With r2SCAN, we obtain for Nb3W6TaMo2 (Immm) a crystal density of 14.78 g/cm³, an average nearest-neighbor distance ⟨d$_{NN}$⟩ of 2.759 angstrom, a unit-cell edge length a of 4.521 angstrom, a lattice constant b of 9.085 angstrom, a cell length c of 9.599 angstrom and an average distance from Mo to its 8 nearest neighbors of 2.760 angstrom.

With PBEsol, we obtain for the (100) surface plane of Sc$_{5}$SiS$_{5}$ (C2/m) (11.0 Å thick film) a work function φ of 3.83 eV.